Simulation summary

We ran r2SCAN on an O atom (bonded to 1 In, 1 Ga and 1 Zn; to 3 In, 1 Ga and 1 Zn without the defect; 3.83 Å from the defect) at an O vacancy with one H 2.3 Å away (charge -1; as H on metal; the missing O was bonded to 3 In and 1 Ga; the metals nearest to the vacant site are In at 1.9 Å, In at 1.9 Å, Ga at 2.1 Å, In at 2.6 Å and Ga at 3.6 Å) in amorphous InGaZnO4 (remark: such values missed their lab check; a learned potential made the glass; it may ionize in a larger cell; metals trap two of the electrons, and in HSE06 such forms are almost never as stable as charge +1) and found that its ¹⁷O quadrupole coupling constant (C_Q) is 3.06 MHz and its electric field gradient asymmetry parameter is 0.29.
We ran LAK on r2SCAN geometries on an O atom (bonded to 4 In; 3.77 Å from the defect) at an O vacancy with one H 2.5 Å away (charge -1; as H on metal; the missing O was bonded to 2 In and 1 Ga; the metals nearest to the vacant site are In at 1.4 Å, Ga at 1.6 Å, In at 2.2 Å, In at 3.2 Å and In at 3.5 Å) in amorphous phase of In-Ga-Zn-O with 10:1:1 cation stoichiometry (remark: such values missed their lab check; a learned potential made the glass; metals trap two of the electrons, and in HSE06 such forms are almost never as stable as charge +1) and found that its ¹⁷O quadrupole coupling constant (C_Q) is 0.98 MHz.
When an O atom (bonded to 1 Ga and 2 Zn at 1.80 to 2.00 Å) in amorphous phase of In-Ga-Zn-O with 1:3:6 cation stoichiometry (no defects, quench #6) is calculated with r2SCAN (remark: such values missed their lab check; a learned potential made the glass), the ¹⁷O quadrupole coupling constant (C_Q) is 4.22 MHz and the electric field gradient asymmetry parameter is 0.63.
We ran r2SCAN on an O atom (bonded to 3 Ga; 2.65 Å from the defect) at an O vacancy (charge 0; the missing O was bonded to 3 Ga; nearest metals Ga at 1.3 Å, Ga at 1.4 Å, Ga at 3.0 Å, Ga at 3.2 Å and Ga at 3.5 Å) in gallium zinc oxide (amorphous, 5 Ga per 1 Zn) (remark: such values missed their lab check; a learned potential made the glass; includes a lasting rearrangement of the glass) and found that its ¹⁷O quadrupole coupling constant (C_Q) is 4.94 MHz and its electric field gradient asymmetry parameter is 0.43.
We ran HSE06 on r2SCAN geometries on an O atom (bonded to 4 In; 3.46 Å from the defect) at interstitial H (charge -1; as a hydroxyl; nearest metals In at 2.4 Å, Ga at 2.4 Å, In at 2.6 Å, In at 2.6 Å and In at 3.1 Å) in amorphous In-Ga oxide (In:Ga = 2:1) (remark: such values missed their lab check; a learned potential made the glass; metals trap two of the electrons, and in HSE06 such forms are almost never as stable as charge +1; includes a lasting rearrangement of the glass) and found that its ¹⁷O quadrupole coupling constant (C_Q) is 3.30 MHz.
We ran HSE06 on r2SCAN geometries on an O atom (bonded to 2 Ga and 2 Zn; 3.13 Å from the defect) at interstitial H (charge -1; as H on metal; nearest metals Zn at 1.6 Å, Ga at 2.6 Å, Zn at 2.7 Å, Zn at 3.0 Å and Ga at 3.0 Å) in gallium zinc oxide (amorphous, 1 Ga per 5 Zn) (remark: such values missed their lab check; a learned potential made the glass; usually not the lowest form at this charge; includes a lasting rearrangement of the glass) and found that its ¹⁷O quadrupole coupling constant (C_Q) is -2.11 MHz.
We ran LAK on r2SCAN geometries on an O atom (bonded to 1 In and 3 Ga; 2.57 Å from the defect) at an O vacancy (charge 0; the missing O was bonded to 1 In and 2 Ga; nearest metals Ga at 1.2 Å, In at 2.2 Å, Ga at 2.6 Å, Ga at 2.8 Å and Ga at 3.5 Å) in indium gallium oxide (amorphous, 1 In per 2 Ga) (remark: such values missed their lab check; a learned potential made the glass) and found that its ¹⁷O quadrupole coupling constant (C_Q) is 2.55 MHz.
When an O atom (bonded to 3 In; 2.94 Å from the defect) at an O vacancy holding one H (charge +1; as H on metal; the missing O was bonded to 2 In, 1 Ga and 1 Zn; nearest metals Ga at 1.8 Å, Zn at 2.1 Å, In at 2.2 Å, In at 2.5 Å and In at 3.4 Å) in amorphous phase of In-Ga-Zn-O with 3:2:1 cation stoichiometry is calculated with r2SCAN (remark: such values missed their lab check; a learned potential made the glass), the ¹⁷O quadrupole coupling constant (C_Q) is 4.60 MHz and the electric field gradient asymmetry parameter is 0.26.
When an O atom (bonded to 4 In; 3.93 Å from the defect) at an O vacancy with one H 4.6 Å away (charge -1; as H on metal; the missing O was bonded to 3 In and 1 Zn; the metals nearest to the vacant site are In at 1.7 Å, In at 2.3 Å, In at 2.5 Å, In at 2.5 Å and Zn at 3.5 Å) in amorphous In-Zn oxide (In:Zn = 1:1) is calculated with HSE06 on r2SCAN geometries (remark: such values missed their lab check; a learned potential made the glass; it may ionize in a larger cell; metals trap two of the electrons, and in HSE06 such forms are almost never as stable as charge +1), the ¹⁷O quadrupole coupling constant (C_Q) is -1.50 MHz.
When an O atom (bonded to 2 In and 1 Ga; 2.52 Å from the defect) at an O vacancy (charge +2; the missing O was bonded to 2 In and 2 Ga; nearest metals Ga at 2.1 Å, In at 2.3 Å, Ga at 2.4 Å, In at 2.7 Å and Ga at 3.3 Å) in amorphous In-Ga-Zn oxide (In:Ga:Zn = 2:3:1) is calculated with LAK on r2SCAN geometries (remark: such values missed their lab check; a learned potential made the glass), the ¹⁷O quadrupole coupling constant (C_Q) is 4.68 MHz.
We ran r2SCAN on an O atom (bonded to 3 Ga; 2.77 Å from the defect) at interstitial H (charge +1; as a hydroxyl; nearest metals Ga at 2.4 Å, Ga at 2.5 Å, Ga at 2.7 Å, Ga at 3.0 Å and Ga at 3.5 Å) in amorphous form of Ga<sub>2</sub>O<sub>3</sub> (remark: such values missed their lab check; a learned potential made the glass; includes a lasting rearrangement of the glass) and found that its ¹⁷O quadrupole coupling constant (C_Q) is 4.65 MHz and its electric field gradient asymmetry parameter is 0.48.
When an O atom (bonded to 3 In; 2.74 Å from the defect) at interstitial H (charge +1; as a hydroxyl; nearest metals In at 2.6 Å, In at 2.6 Å, In at 2.6 Å, In at 2.7 Å and Zn at 2.8 Å) in indium zinc oxide (amorphous, 2 In per 1 Zn) is calculated with LAK on r2SCAN geometries (remark: such values missed their lab check; a learned potential made the glass; includes a lasting rearrangement of the glass), the ¹⁷O quadrupole coupling constant (C_Q) is 4.57 MHz.